Computed values

[optB88-vdW] Hf2ZrSe5Te (Cm), -1.5% biaxial strain in the (100) plane: V/N = 26.4 Å3/atom